Computed values

When orthorhombic Mg3 Te4 Zn1 [Pmn21, #31] is calculated with DD-r2SCANH with spin-orbit coupling, the theoretical band gap is 3.40 eV. When the (111) face of tetragonal Cu1 Hf1 Si2 [P4/nmm, #129] is calculated with r²SCAN, the work function is 4.46 eV. When orthorhombic Ag1 As1 Ca1 O4 [Cmcm, #63] is calculated with r²SCAN, the bulk modulus is 96 GPa. We ran r²SCAN on the (210) face of cubic Co2 N1 Zr4 [Fd-3m, #227] and found that its surface energy is 2.18 J/m2. We ran r²SCAN on the (110) surface of chalcopyrite NaPN2 [I-42d] and found that its surface energy is 1.55 J/m2. We ran r²SCAN on rhombohedral Ni3 Se8 [R-3, #148] (remark: the magnetic order is undecided) and found that its largest atomic moment is 1.01 μB, its magnetisation is 0.05 T, its size of the spin polarisation at Fermi level is 40 % and its lead of parallel spins over the best other order is -45 meV per magnetic atom. We ran LDA on L12 Pt3Sn [Pm-3m, #221] and found that its shear modulus is 69 GPa and its Young's modulus is 190 GPa. We ran r²SCAN on tetragonal Cr2 W1 [I4/mmm, #139] and found that its volume is 13.4 Å³/atom. We ran r²SCAN on orthorhombic Nb6 Si5 [Ibam, #72] and found that its elongation of the equilibrium shape is 1.04, its flatness of the equilibrium shape is 1.08, its share of the equilibrium shape on its main form of face is 19 %, its mean surface energy of the equilibrium shape is 2.129 J/m², its formation energy of a 5 nm particle is -0.372 eV per atom and its sphericity of the equilibrium shape is 0.97. We ran HSE06 on tetragonal In2 Mn1 Te8 Zn4 [I-4m2, #119] and found that its theoretical least direct gap is 1.47 eV. We ran GGA-PBEsol on the (111) face of tetragonal B2 Nb3 [P4/mbm, #127] and found that its surface energy is 3.35 J/m2. When CdBe2S3 [Fdd2] is calculated with G0W0 with spin-orbit coupling, the theoretical band gap is 4.56 eV. We ran r²SCAN on Sr2P2S6 [P21/c] and found that its volume is 24.2 Å³/atom. When the (01-18) face of rhombohedral Ba1 Hf4 Se8 [R-3m, #166] is calculated with r2SCAN+rVV10, the surface energy is 0.48 J/m2. We ran r²SCAN on CoAl5 [I4/mcm] and found that its density is 3.51 g/cm³, its energy above competing phases is 30 meV/atom, its cohesive energy is 4.01 eV/atom and its states at Fermi level is 0.25 per eV per atom. When the (101) face of double perovskite Sr2CuTeO6 is calculated with r²SCAN, the ionization potential is 5.17 eV. We ran a fit to the RPA's screening (on r2SCAN's bands) on monoclinic Ba1 F2 O5 Te1 W1 [P21/c, #14] and found that its inverse range of the screening is 1.33 Å⁻¹. We ran r2SCAN+D4 on monoclinic Li1 O2 Sb1 [C2/c, #15] and found that its volume is 15.2 Å³/atom. When the (0001) face of trigonal Al2 Nb1 Ti3 [P-3m1, #164] is calculated with r²SCAN, the surface energy is 2.15 J/m2. When rhombohedral Al2 Cd1 O4 [R-3, #148] is calculated with r²SCAN, the binding energy of a hydrogen-like donor is 176.6 meV, the orbital radius of a hydrogen-like donor is 6.5 Å and the static permittivity that screens a point charge is 6.6. We ran r2SCAN+rVV10 on cubic Pt1 Sb1 Te1 [P213, #198] and found that its density is 10.40 g/cm³, its energy above competing phases is 49 meV/atom, its cohesive energy is 4.24 eV/atom and its states at Fermi level is 0.43 per eV per atom. When AlRu2O6 [P42/mnm] is calculated with r2SCAN, for its lowest face, the surface energy is 1.16 J/m² and the work function is 6.48 eV. When the (10-1) face of monoclinic Ga1 Se5 Y6 [C2/m, #12] is calculated with r²SCAN, the surface energy is 0.66 J/m2. When tetragonal Ni1 O6 Te1 Ti1 [P42nm, #102] is calculated with r2SCAN+U, the largest atomic moment is 1.71 μB, the magnetisation is 0.00 T and the lead of parallel spins over the best other order is -5 meV per magnetic atom. We ran r²SCAN on the (22-3) face of monoclinic As1 Mg1 P1 Sn1 [Cc, #9] and found that its surface energy is 0.75 J/m2. When the (110) face of monoclinic Ni1 Os1 Sb4 [P2/m, #10] is calculated with r²SCAN, the adsorption energy of H by r2SCAN is -0.53 eV, the adsorption energy of O by r2SCAN is 1.10 eV and the adsorption energy of H less that of O by r2SCAN is -1.63 eV. We ran r²SCAN on a neutral Zn vacancy in chalcopyrite ZnSiP2 and found that its change of the net moment by a vacancy is 1.76 μB. When the (121) face of orthorhombic Cu4 Ge2 Sn2 Tb3 [Immm, #71] is calculated with r²SCAN (remark: on (121), C next to Tb, H to Ge and Tb), the barrier to splitting adsorbed CH4 in r2SCAN is 1.47 eV, the barrier to splitting gaseous CH4 in r2SCAN is 1.169 eV and the transition-state energy for splitting CH4 in r2SCAN is 1.17 eV. When orthorhombic Ba1 O3 Zn2 [Cmc21, #36] is calculated with HSE06, the theoretical band gap is 3.55 eV. When the (100) face of spinel ZnGa2O4 is calculated with GGA-PBEsol, the surface energy is 1.25 J/m2. We ran HSE06 on rhombohedral Al1 As1 Ga1 P1 [R3m, #160] and found that its theoretical band gap is 2.07 eV. Measurements on SiC (cubic, F-43m) find a smallest direct gap of 6.0 eV (300 K). When 10H-SiC [P3m1, #156] (start: r²SCAN) is calculated with G₀W₀@r2SCAN, the least direct gap by G0W0 from r2SCAN is 4.50 eV and the excess of the least direct gap over the band gap by G0W0 from r2SCAN is 1.22 eV.